{"formula": "orpiment (arsenic trisulfide)", "case": "Sb-for-As substitution (Sb_{As}) (site 2 of 2), 1 out of 16", "xc": "DD-PBE0", "calculated largest spacing between adjacent energy levels near the Fermi level [eV]": 2.657, "calculated energy separation between the highest filled and lowest empty states [eV]": 2.657, "experiment": "undoped As2S3 (monoclinic, P21/c): band gap = 2.5 eV"}